First-principles data

The point defect Ni_P in hexagonal molybdenum phosphide (MoP) (P-6m2) was studied in optB86b-vdW on r2SCAN geometries (remark: not checked against measurements), where its defect formation energy of dissolved Ni, chemical potentials fixed by bulk Ni and bulk P equals 2.46 eV.

Within DFT (r2SCAN), an O atom (bonded to 1 In, 1 Ga and 2 Zn; 2.63 Å from the defect) at interstitial H (charge +1; as a hydroxyl; nearest metals Zn at 2.3 Å, Zn at 2.4 Å, Zn at 2.5 Å, Ga at 2.8 Å and Zn at 2.8 Å) in amorphous indium gallium zinc oxide with an atomic ratio of In:Ga:Zn = 1:3:6 (remark: not checked against measurements; a learned potential made the glass; without the cell's charged background, about 0.2 eV higher per unit of positive charge; with the core hole its sign may differ) is found to have an initial-state O 1s core-level binding energy shift relative to the O average in the defect-free film of 0.27 eV and an initial-state chemical shift of the O 1s XPS binding energy from the same atom's defect-free value of 0.12 eV.

Si/C co-substituted wurtzite Al0.75Sc0.25N (2.08% of cation sites Si, 2.08% of anion sites C) (stress-free, one quasi-random Al35Sc12SiCN47 cell, uniform polarization reversal through the layered hexagonal structure) was studied in r2SCAN+rVV10, where its volume per cation site (TS) equals 21.35 Å^3, its transition-state c/a ratio equals 1.291 and its theoretical bandgap (at the transition state) equals 2.2 eV.

The ligand transfer F* + Al(NMe2)3 → NMe2* + AlF(NMe2)2, which hands NMe2 to the added Al atom (originally bonded to 5 F) on α-AlF3(01-12) with a single AlF3 ad-unit (1.92 nm² cell) was studied in r2SCAN+rVV10 (remark: the product has a lower form), where its zero-point vibrational energy correction to the overall reaction energy, separated reactants to separated products equals -0.01 eV.

An O atom (of a hydroxyl; neighbours Ga at 1.83 Å (which has 4 O), Ga at 2.06 Å (5 O); H at 0.973 Å; 0.97 Å from the defect) at interstitial H (charge +1; as a hydroxyl; nearest metals Ga at 2.4 Å, Zn at 2.6 Å, Ga at 2.6 Å, Zn at 3.1 Å and Ga at 3.1 Å) in amorphous gallium zinc oxide with an atomic Ga:Zn ratio of 5:1 was studied in LAK on r2SCAN geometries (remark: such values missed their lab check; a learned potential made the glass; includes a lasting rearrangement of the glass; the sign means little, as η is near 1), where its ¹⁷O C_Q equals -6.69 MHz and its EFG asymmetry parameter η equals 0.94.

Within r2SCAN+rVV10, Ruddlesden-Popper Sr5Ti4O13 with 2 La for Sr and 2 Sc for Ti in 2 formula units (lowest arrangement found, stress-free, space group P-1) (remark: not checked against measurements) is found to have an O character of the VBM of 0.96 and a normalised weight w_Ti at the conduction band edge of 0.95.

Within hybrid DFT (HSE06), a nearest-neighbor Zr_Si–Al_Si pair in α-quartz silica (net spin 2 μB at charge +1 and 1 μB at charge 0, in a metastable form at charge 0) (remark: it has rearranged away from the named sites; the same atoms are lower as another defect) is found to have a ΔQ (+1/0) of 14.62 amu^½ Å and a largest atom displacement on changing charge state, +1/0 of 1.35 Å.

Within DFT (r2SCAN), a free-standing 0.69 nm thick (010) film of orthorhombic palladium monosilicide (PdSi) (Pnma) (4 atomic layers) is found to have a N(EF) of 0.288 states/(eV atom).

A Ga atom (bonded to 4 N at 1.94 to 1.96 Å; 1.9 Å from the defect's centre; 1.6 Å into the Al0.25Ga0.75N from the interface at the N face (000-1) of Al0.25Ga0.75N) at an N dangling bond (backed by three Ga) (charge 0; spin moment 1 μB; 1.2 Å into the Al0.25Ga0.75N from the interface at the N face (000-1) of Al0.25Ga0.75N) in a stack of Al2O3/Al0.25Ga0.75N(0001) interface was studied in r2SCAN ΔSCF on HSE06 geometries (remark: atoms' shifts narrowly missed their lab check; one small model of the interface; the glass has partly ordered; the mean of any spin-split line), where its Ga 2p BE shift vs. the same atom without the defect equals -0.11 eV.

Within PBEsol ΔSCF on HSE06 geometries, an added F atom (bonded to 1 Ge at 1.75 Å; 0.3 Å into the Ge from the interface) at a Ge dangling bond (backed by three Ge) with added F (charge 0; 0.7 Å into the Ge from the interface) in a stack of nitrided GeO2 layer on (001)-oriented Ge (remark: atoms' shifts narrowly missed their lab check; one small model of the interface) is found to have a F 1s peak position in binding energy (zero at the Ge VBM, one-point experimental calibration) of 684.33 eV.

Within r2SCAN+rVV10, a single NbOBr2 sheet adopting the NbOI2 crystal structure (at +2% strain along the halogen-bridged axis with the other axis held, uniform polarization reversal at fixed lattice, at the transition state) (remark: not checked against measurements) is found to have a smallest Nb-O separation for Nb atoms having 6 neighbors of 1.83 Å, a d_max(Nb–O) for 6-coordinated Nb of 2.04 Å, a smallest Nb-Br separation for Nb atoms having 6 neighbors of 2.59 Å and a d_max(Nb–Br) for 6-coordinated Nb of 2.69 Å.

Within LDA on r2SCAN+rVV10 geometries, polar orthorhombic Pca2₁ Hf0.5Zr0.5O2 with Si on an Hf site paired with a vacant O site at the 180° domain wall on (100) (with the tetragonal pattern reversed and the polar layers in register, cations ordered in planes that alternate along c, charge 0, defect at (0, 0, 0) and (0.25, -0.25, 0.25) of the non-polar parent's cell, 3-fold O site, one defect per 51 Å² of wall) (remark: not checked against measurements; the defect partly reverses its neighbours) is found to have an absolute value of the defect energy difference between the two domains of 0.023 eV.

An O atom (bonded to 2 In and 1 Ga at 1.86 to 2.22 Å) in amorphous indium gallium zinc oxide with an atomic ratio of In:Ga:Zn = 2:1:3 (defect-free, quenched sample 4) was studied in r2SCAN with semicore states (remark: such values missed their lab check; a learned potential made the glass), where its ¹⁷O C_Q equals 3.84 MHz.

a free-standing rock-salt (Fm-3m) AlN(100) slab with 8 cation layers (2×2 cell, with 2 H2O taken up on each face per 32 Å² cell) was studied in LDA on r2SCAN+rVV10 geometries (remark: not checked against measurements; it may have no barrier to the lower form; sensitive to the arrangement of H; only metastable), where its magnitude of the vacuum-level step across the film equals 0.00 eV.

Within transition-state theory on HSE06-D3(BJ)//r2SCAN+rVV10, the reaction H* + H* → H2(g) (recombinative desorption) at two top atoms that face each other across a trough (Ga-H and N-H) on otherwise adsorbate-free GaN(10-10) surface (1.32 nm² cell) (remark: r2SCAN+rVV10 missed its lab check on barriers) is found to have a log10 k (k in s⁻¹) at 700 °C of 5.9, a log10 k (k in s⁻¹) at 900 °C of 7.1 and a log10 k (k in s⁻¹) at 1100 °C of 8.0.

Within hybrid DFT (HSE06), the point defect Fe_i in HZO (HfZrO4) (P21) (an ordered alloy) (remark: a lower state may be missing; less sure for a partly filled d or f shell; a charge may not be stable; an unsure finite-size correction; the carriers may be the host's own; the host's gap may be too narrow; this method missed its lab check) is found to have a charge-state transition level (4+/5+) referenced to the VBM of 0.15 eV and a charge-state transition level (4+/5+) under the CBM of 5.58 eV.

Within DFT (r2SCAN), cubic SrTiO3 (Pm-3m) with Mo on 6.25% of the Ti sites (1.0×10²¹ cm⁻³) (periodic array of neutral dopants, at the undoped r2SCAN lattice, a competing form, site symmetry 4/mmm) (remark: not checked against measurements) is found to have an energy relative to the preferred form with site symmetry m-3m of -0.030 eV, a ⟨dNN⟩ around Mo of 1.971 Å, a shortest bond length around Mo of 1.957 Å, a max. Mo NN distance of 1.999 Å, an off-centre displacement of molybdenum of 0.00 Å and a total magnetic moment per dopant of 2 Bohr magnetons.

Within PBEsol on r2SCAN geometries, substitutional W on the Ni site in amorphous Ni55W45 (mean over sites) (remark: not checked against measurements; a learned potential made the glass; only 2 sites gave a value; sites were chosen for an easy hop of the host's atom) is found to have a solute–vacancy binding energy for an adjacent Ni vacancy (positive = attraction) of -0.03 eV.

Hf on Al's site next to Hf on Al's site in theta-Al2O3 (C2/m) (charge +1, spin 1/2, on the Al site with 6 O at a mean 1.93 Å and the Al site with 6 O at a mean 1.93 Å, about Cs symmetry, nucleus: Al with 4 O at 1.74 to 1.78 Å, 3.25 Å from the atom with the most spin, mean of 2 alike) was studied in r2SCAN on HSE06 geometries (remark: the isotropic part lacks core polarization), where its ²⁷Al isotropic hyperfine coupling constant equals 10.0 MHz and its ²⁷Al dipolar hyperfine coupling b (A∥ = a_iso + 2b) equals 0.53 MHz.

the reaction Cu(hfac)2(g) + [AlCl3]2(g) + 21/2 H2(g) → CuAl(s) + Al(hfac)Cl2(g) + CH3CCH(g) + C2H4(g) + 4 HCl(g) + 2 H2O(g) + 6 HF(g) (hfac: hexafluoroacetylacetonate) was studied in r2SCAN+rVV10//rev-vdW-DF2 (remark: this method missed its lab check, putting depositions too far uphill), where its electronic contribution to the reaction energy equals -0.41 eV, its reaction free energy at 200 °C with each gas at 1 bar equals -2.26 eV, its reaction free energy at 300 °C with each gas at 1 bar equals -2.87 eV and its reaction free energy at 400 °C with each gas at 1 bar equals -3.45 eV.

Within r2SCAN on r2SCAN+rVV10 geometries, one Ne atom in a-ZnSnO3 (at one cell's bottleneck, in a ring of 4 Sn, 1 Zn and 5 O atoms, centred 1.63 Å from the nearest atom of the undisturbed glass, closest contact Ne to O 2.20 Å) (remark: not checked against measurements; a learned potential made the glass; the energy may include a settling of the glass; a lower site may be missing) is found to have an overall diffusion barrier along the optimal minimum-energy path (MEP) through the glass, referenced to the lowest-energy site of 1.59 eV.

An O atom (neighbours Ga at 1.84 Å (which has 4 O), In at 2.11 Å (6 O), In at 2.20 Å (5 O)) in a-InGaZnO4 at a low density of 4.75 g/cm³ (defect-free, quenched sample 7, 1 eV broadening, energy scale calibrated to ZnO's measured peak) was studied in LAK with a full core hole on r2SCAN geometries (remark: such values missed their lab check; a learned potential made the glass), where its oxygen K-edge XAS onset (0.25 Mb cross-section threshold) equals 531.82 eV, its centre of gravity of the oxygen K-edge X-ray absorption spectrum over 528–548 eV equals 538.30 eV, its O K-edge NEXAFS peak position (1st of 3) equals 533.4 eV, its O K-edge photoabsorption peak location (no. 2 of 3) equals 537.5 eV and its oxygen K-edge NEXAFS peak position (3rd peak out of 3) equals 544.0 eV.

Within r2SCAN+rVV10, a surface Zn atom (bonded to 3 F and O, and to Cl of the adsorbate; 1.4 Å below the adsorbate-free surface's top heavy atom) beside intact adsorbed HfCl4 on fluorinated wurtzite-phase ZnO(10-10) carrying 11.9 F/nm² (coverage 0.75 per nm²) (remark: the surface is metastable, as it has a lower form; at best metastable, as a reacted form is lower; a bond of the surface opens) is found to have a min. Zn-F bond distance of 1.94 Å, a distance from Zn to its farthest bonded F neighbor of 2.04 Å, a zinc–oxygen bond length of 2.09 Å and a zinc–chlorine bond distance to the adsorbate of 2.47 Å.

Within hybrid DFT (HSE06), the point defect Cl_i in cubic Zn4SeS3 (P-43m) (an ordered alloy) (remark: a lower state may be missing; the guest may have taken a host atom's site; the host's gap may be too narrow; this method missed its lab check) is found to have a charge-state transition level (-/+) referenced to the VBM of 1.59 eV and a charge-state transition level (-/+) under the CBM of 1.44 eV.

Within RPBE//r2SCAN+rVV10, the removal of one surface atom as WF4(g) on F-adsorbed W(100) (θ = 5.0 F/nm², initially adsorbate-free surface) (0.80 nm² cell) (remark: not checked against measurements; an upper bound; r2SCAN+rVV10's magnetism here may be an artefact) is found to have a removal energy at the easiest site found, with any ligands taken from the surface of 6.91 eV.

Within LAK on r2SCAN geometries, the 12 In atoms in amorphous indium gallium oxide with an atomic In:Ga ratio of 1:5 (defect-free, quenched sample 5) (remark: such values missed their lab check, which had only other elements; a learned potential made the glass) is found to have an average magnitude of the ¹¹⁵In quadrupole coupling constant C_Q over all In atoms of 241 MHz, an average absolute nuclear quadrupole coupling constant (C_Q) of ¹¹⁵In for the 5 sites with 5-fold oxygen coordination of 221 MHz and an average absolute nuclear quadrupole coupling constant (C_Q) of ¹¹⁵In for the 7 sites with 6-fold oxygen coordination of 255 MHz.

Within r2SCAN+rVV10, a single Zr atom adsorbed on Cu(100) is found to have a shortest distance to an Cu atom at the transition state of the lowest-barrier hop of 2.40 Å, a Δz from the clean surface's topmost atom, at the saddle point of the hop with the lowest activation energy of 1.78 Å, a q_Bader(TS), lowest-barrier hop of 1.07 e and a magnitude of the adatom's Hirshfeld magnetic moment (spin only) at the easiest hop's transition state of 1.14 Bohr magnetons.

Within harmonic transition-state theory on optB88-vdW//rev-vdW-DF2, *SiH2Br2 → *SiH2Br + *Br over Mo(111) (remark: the same calculation in rev-vdW-DF2 missed its lab check on barriers; it probably has a faster way to split; the saddle is mainly another motion than the bond's breaking; further bonds break past the saddle) is found to have a log10 kf(200 °C) in s⁻¹ of 12.5, a log10 kf(300 °C) in s⁻¹ of 12.5, a log10 kf(400 °C) in s⁻¹ of 12.6, a base-10 logarithm of the per-site reverse rate constant in s⁻¹ at 300 °C and unit coverages of -12.4 and a log10 of the reaction probability per gas-surface collision at 300 °C of 0.0.

Within DFT (PBEsol), the band of the Si-H stretch of SiH bonded to three Si (one mode per cell) beside the reacting site before the step Si2H6(g) → SiH3* + SiH3* (at two bonded surface atoms (bare Si and bare Ge)) on Si(110) slab with H atoms on the remaining surface sites (1.3 nm² cell) is found to have a d_avg of the bonds involved in the stretching mode of 1.509 Å.

a w-Ga0.67Sc0.33N(0001) capacitor (Mo(110) electrodes, shorted, V = 0) (8 cation planes thick, ordered alloy with zigzag chains of the rarer cation, bcc Mo strained to fit the film, single domain, at the interface that the polarization points toward) was studied in r2SCAN+rVV10 (remark: not checked against measurements; the electrode is strained by up to 5.2%; an interface reacted; the film reconstructed here), where its number of contacts from film N to electrode Mo, normalized by interface area equals 7.0 per nm², its length of the shortest contact between nitrogen in the film and molybdenum in the electrode equals 1.98 Å, its mean interfacial bond length between film N and electrode Mo equals 2.04 Å, its number of contacts from film Ga to electrode Mo, normalized by interface area equals 17.6 per nm², its length of the shortest contact between gallium in the film and molybdenum in the electrode equals 2.62 Å and its mean interfacial bond length between film Ga and electrode Mo equals 2.97 Å.

a slab model of the tetragonal ZrO2 (101) surface (P42/nmc, free-standing, 6 cation layers) (indexed on a 3.6 × 3.6 × 5.2 Å cell, with 2 H2O taken up on each face, doped with 2 La for Zr and 1 O vacancy per 45 Å² cell, dopants in the second cation layer) was studied in r2SCAN+rVV10 (remark: not checked against measurements; includes a lasting rearrangement of the host), where its mean bond-vector displacement upon doping in cation plane 1 from the face nearest the dopants equals 0.70 Å, its mean bond-vector displacement upon doping in cation plane 2 from the face nearest the dopants equals 0.48 Å, its mean bond-vector displacement upon doping in cation plane 3 from the face nearest the dopants equals 0.09 Å, its mean bond-vector displacement upon doping in cation plane 4 from the face nearest the dopants equals 0.04 Å, its mean bond-vector displacement upon doping in cation plane 5 from the face nearest the dopants equals 0.02 Å and its mean bond-vector displacement upon doping in cation plane 6 from the face nearest the dopants equals 0.01 Å.

A Zn atom (bonded to 4 O; 2.63 Å from the defect) at an O vacancy with one H 4.1 Å away (charge -1; as H on metal; the missing O was bonded to 2 Ga and 1 Zn; the metals nearest to the vacant site are Zn at 1.3 Å, Ga at 1.4 Å, Ga at 2.5 Å, Ga at 3.3 Å and Ga at 3.7 Å) in amorphous gallium zinc oxide with an atomic Ga:Zn ratio of 2:1 was studied in LAK on r2SCAN geometries (remark: such values missed their lab check; a learned potential made the glass; metals trap two of the electrons; includes a lasting rearrangement of the glass), where its C_Q (e²qQ/h) of ⁶⁷Zn equals 13.6 MHz.